r2SCAN predicts that the 193Ir Mössbauer spectrum of Ti2Fe2RuIrAl2 in P-4m2 has an isomer shift against Ir metal (Ir) of 0.94 mm/s.
r2SCAN predicts that the 193Ir Mössbauer spectrum of Hf6IrGa2 in P-62m has an isomer shift against Ir metal (Ir) of 2.59 mm/s.
r2SCAN predicts that the 193Ir Mössbauer spectrum of V6NiIr in Pm-3 has an isomer shift against Ir metal (Ir) of 2.61 mm/s and a quadrupole splitting (Ir) of 0.00 mm/s.
r2SCAN gives the 193Ir Mössbauer resonance in BaRh2IrGa4 in R-3m, #166 an isomer shift against Ir metal (Ir) of -1.16 mm/s.
r2SCAN predicts that the 193Ir Mössbauer resonance in Ti3MoIr2 in P4/mmm, #123 has an isomer shift against Ir metal (Ir) of 1.22 mm/s.
r2SCAN predicts that the 193Ir Mössbauer resonance in TiFeIrAl in F-43m, #216 has an isomer shift against Ir metal (Ir) of 1.02 mm/s and a quadrupole splitting (Ir) of 0.00 mm/s.
r2SCAN predicts that the 193Ir Mössbauer resonance in Y2MgIrO6 in P2_1/c, #14 has an isomer shift against Ir metal (Ir) of -1.01 mm/s.
r2SCAN gives the 193Ir Mössbauer resonance in Ir2Ga9 in P2_1/c, #14 an isomer shift against Ir metal (Ir) of -0.23 mm/s.